Calculations on RuCuAl2 (space group Imm2) with MACE-MPA-0 (machine-learned potential) yield an isotropic shear modulus μ (Hill approximation) of 54.30 GPa, a Hill-averaged Young's modulus of 143.4 GPa, a Poisson's ratio ν_H in the Hill approximation of 0.321, a longitudinal sound speed in the polycrystalline material of 5.566 km/s, a polycrystalline shear wave velocity of 2.860 km/s and a Debye temperature from elastic wave velocities of 398.9 K.
With rVV10, we obtain for CSe2 (space group Cmce) an isotropic shear modulus μ (Hill approximation) of 3.49 GPa, a Hill-averaged Young's modulus of 9.37 GPa, a ΔE (vs. Pbcn phase) of -13.24 meV per atom and a Poisson's ratio ν_H in the Hill approximation of 0.343.
Calculations on VSi3C4 (space group R3m) with SevenNet-l3i5 (machine-learned potential) yield an isotropic shear modulus μ (Hill approximation) of 77.15 GPa, a Hill-averaged Young's modulus of 205.4 GPa, an elastic stiffness constant C11 of 351.2 GPa, an elastic stiffness constant C12 of 139.6 GPa, an elastic stiffness constant C13 of 128.5 GPa and an elastic stiffness constant C33 of 334.1 GPa.
Calculations on TiWO5 (space group Pmc2_1) with PET-OMAD-S (machine-learned potential) yield an isotropic shear modulus μ (Hill approximation) of 36.95 GPa, a Hill-averaged Young's modulus of 86.76 GPa, a Poisson's ratio ν_H in the Hill approximation of 0.174, a longitudinal sound speed in the polycrystalline material of 4.481 km/s, a polycrystalline shear wave velocity of 2.815 km/s and a Debye temperature from elastic wave velocities of 367.3 K.